DFT results

Within BLYP, In at the Hf position (In_{Hf}) (site 2 of 2) in monoclinic Hf2GeSiO8 [C2] (1 in 4) is found to have a calculated maximum gap around the Fermi energy of 3.787 eV and a calculated occupied-unoccupied gap of 0.000 eV.